DFT results

PBEsol on HSE06 geometries gives a sulfur-on-oxygen substitution complexed with a sulfur-on-oxygen substitution in α-quartz silica (space group P3_221) (charge +1, spin 1/2, about C2 symmetry, nucleus: S with 2 Si at 2.13 to 2.15 Å, part of the defect and with the most spin, mean of 2 alike) (remark: the isotropic part lacks core polarization) an isotropic component of the sulfur-33 hyperfine interaction of 51.8 MHz and a ³³S axial hyperfine coupling constant b (where A∥ = a + 2b) of 43.6 MHz.